First-principles data

crystal; symmetry; system; theory; remark; result
SnPd3; P6_3/mmc; -; DFT (PBEsol); -; "reflectance at 589 nm 63.86 %; refractive index at 589 nm 2.459; extinction coefficient at 589 nm 3.905; refractive index at 193 nm 1.462; extinction coefficient at 193 nm 1.764"
HfCdF6; P4/mmm; -; HLE17; doubtful: the smearing may have much effect on the result; "reflectance at 589 nm 2.514 %; refractive index at 589 nm 1.377; extinction coefficient at 589 nm 0.000"
Ag2KRbCl6; P-1; at 8 GPa; rSCAN; -; "reflectance at 589 nm 10.69 %; refractive index at 589 nm 1.131; extinction coefficient at 589 nm 0.724; refractive index at 193 nm 2.159; extinction coefficient at 193 nm 0.249"
SnCdCu2S4; Pmm2; -; DFT (PBEsol); -; "reflectance at 589 nm 24.03 %; refractive index at 589 nm 2.660; extinction coefficient at 589 nm 0.781; refractive index at 193 nm 2.206; extinction coefficient at 193 nm 1.871"